DFT (r2SCAN) run on interstitial hydrogen near the interface between amorphous La2O3 and the underlying amorphous SiO2, 2.8 Å into the amorphous La2O3 layer from interface #1, charge-+1 geometry bonded to 1 La + 1 O, charge--1 geometry bonded to 4 La, E_F at a-La2O3 VBM, against the H2 molecule (remark: one site in one model; not converged with the cell's size; its depth differs with its charge; not checked against measurements) finished: defect formation energy in charge state -1 = 2.48 eV
HISS run on oxygen interstitial defect in amorphous In-Ga-Zn oxide of metal composition In:Ga:Zn = 2:1:2, where the defect of charge 0 is a peroxide species, first O coordinated to Zn at 1.95 Å and In at 2.14 Å, second to In at 2.17 and 2.34 Å, E_F at the bottom of the conduction band, with respect to 1/2 O2 (remark: a learned potential made the glass; not checked against measurements, and a related check on crystals missed; one site in one model) finished: formation energy in charge state -2 = -1.25 eV
optB88-vdW//rev-vdW-DF2 run on CH2CN adsorbed on Ni/Si-terminated NiSi(111) precovered with 2.6 Ni per nm², 1.16 nm² cell (remark: the same calculation in rev-vdW-DF2 missed its lab check on clean surfaces) finished: formation energy referenced to gas-phase CH4, NH3 and H2 = 2.49 eV, adsorption energy difference from the bare surface (positive if weaker) = 0.52 eV
r²SCAN+rVV10//rev-vdW-DF2 run on CH3O on the DMBD-covered Ru(0001) surface (1.3 DMBD nm⁻²), 1.59 nm² cell, dmbd: 2,3-dimethylbutadiene (remark: the same calculation in rev-vdW-DF2 missed its lab check on clean surfaces) finished: formation energy referenced to gas-phase CH4, H2O and H2 = 0.47 eV
DFT (r2SCAN) run on interstitial O near the interface of Al2SiO5 on GaN(0001), 1.3 Å into the amorphous Al2SiO5 from interface 2, the N face, (000-1), of GaN against Al2SiO5, bonded to 2 Al + 1 Si at charge +2, bonded to 3 Al at charge -2, Fermi level at the VBM of GaN, against O2 molecules (remark: one site in one model; its depth differs with its charge; not checked against measurements) finished: defect formation energy in charge state -1 = 1.65 eV
DFT (r2SCAN) run on As on Si's site near the interface of SiO2 on the polar faces of 4H-SiC, 2.5 Å into the amorphous SiO2 from interface 2, the C face, (000-1), of 4H-SiC against SiO2, at a site bonded to 1 C + 3 O, Fermi level at the VBM of 4H-SiC, against grey As and Si (remark: one site in one model; not checked against measurements) finished: defect formation energy in charge state 0 = 5.45 eV, defect formation energy in charge state -1 = 7.33 eV
rev-vdW-DF2 run on CH3NH* on Al-terminated D0₂₃ (tI16) ZrAl3(110) (remark: this method missed its lab check) finished: formation energy referenced to gas-phase CH4, NH3 and H2 = -0.61 eV
HISS run on interstitial oxygen near the interface between amorphous Al2O3 and the underlying amorphous SiO2, interface 2, 0.1 Å into a-SiO2, charge +1: bonded to 1 Al + 1 O, charge -2: bonded to 3 Al, E_F at VBM of a-Al2O3, against gas-phase O2 molecules (remark: one site in one model; not converged with the cell's size; not checked against measurements) finished: defect formation energy in charge state +1 = -1.22 eV
rev-vdW-DF2 run on CHCHCCHO adsorbed on Ir(100) (remark: this method missed its lab check) finished: formation energy referenced to gas-phase CH4, H2O and H2 = 3.02 eV
hybrid DFT (HSE06) run on O interstitial near the o-Hf0.5Zr0.5O2(100)/a-SiO2 interface, 0.4 Å into the orthorhombic Hf0.5Zr0.5O2 from interface 1, bonded to 1 Hf + 2 O at charge +2, bonded to 1 Hf + 1 Si + 1 Zr at charge -2, Fermi level at the VBM of orthorhombic Hf0.5Zr0.5O2, against O2 molecules (remark: one site in one model; its depth differs with its charge; not checked against measurements) finished: defect formation energy in charge state +1 = -0.22 eV
optB88-vdW//rev-vdW-DF2 run on CH2NCH adsorbate on Al/Cu-terminated η2-CuAl(001) slab (axes b < c < a) (remark: the same calculation in rev-vdW-DF2 missed its lab check) finished: formation energy referenced to gas-phase CH4, NH3 and H2 = 1.99 eV
optB88-vdW//rev-vdW-DF2 run on CH2CHCH2 on the Ni-terminated (100) surface of δ-Ni2Si (axes b < a < c) bearing 11.5 Si atoms per nm², cell cross-section 1.05 nm^2 (remark: the same calculation in rev-vdW-DF2 missed its lab check on clean surfaces; the surface itself rearranges) finished: formation energy ΔE_f with respect to gaseous CH4 and H2 = 1.27 eV, adsorption energy difference from the bare surface (positive if weaker) = -0.68 eV
HISS run on Al-on-Ga substitutional defect near the amorphous Al2O3/amorphous InGaZnO4 heterointerface, 0.4 Å into the amorphous InGaZnO4 from interface 1, at a site bonded to 4 O, Fermi level at the VBM of amorphous InGaZnO4, against fcc Al and α-Ga (remark: one site in one model; a hybrid's energy for a metal is a doubtful reference; not checked against measurements) finished: defect formation energy in charge state 0 = -2.77 eV
optB88-vdW//rev-vdW-DF2 run on Co/Si-terminated CoSi2(110) with adsorbed CH2C(CH)N (remark: the same calculation in rev-vdW-DF2 missed its lab check) finished: formation energy referenced to gas-phase CH4, NH3 and H2 = 2.52 eV
r²SCAN+rVV10//rev-vdW-DF2 run on SiH3SiH2SiH2 adsorbed on Si-terminated tetragonal MoSi2(112) precovered with 3.6 (Cp) per nm², cell cross-section 1.65 nm^2 (remark: the same calculation in rev-vdW-DF2 missed its lab check on clean surfaces; the layer rearranges into a higher form than its reference, and a lower one may exist; the search may have missed a lower arrangement of the layer) finished: formation energy ΔE_f with respect to gaseous SiH4 and H2 = -0.07 eV
r²SCAN+rVV10//rev-vdW-DF2 run on SiI2N(CH3)2 adsorbed on Si/Ti-terminated Ti5Si3(0001) (remark: the same calculation in rev-vdW-DF2 missed its lab check; run without spin, with rev-vdW-DF2's change with spin added; the program warned about an electronic state; some starts fell apart, so it may be short-lived) finished: ΔE_f (references: CH4(g), NH3(g), SiH4(g), HI(g), H2(g)) = -3.52 eV